## wurtzite ZnO (P6₃mc), zinc monovacancy complexed with a substitutional lithium impurity at the zinc site, charge -2, spin 1/2, about C1 symmetry, nucleus: Zn with 4 O at 1.93 to 1.99 Å, 3.48 Å from the atom with the most spin
HSE06 hybrid DFT results
⁶⁷Zn quadrupolar coupling constant CQ: -9.46 MHz
nuclear quadrupole coupling asymmetry η: 0.13
spin density integrated over the atom's Voronoi cell: -0.001 electrons